First-principles data

* Al3 Ga1 In2 N3 P3 (#8): GGA-PBEsol (remark: doubtful: it includes the strain energy of another functional's geometry) energy relative to the composition-weighted average of In₂GaAl₃N₆ and In₂GaAl₃P₆ in their P31m forms 82.58 meV/atom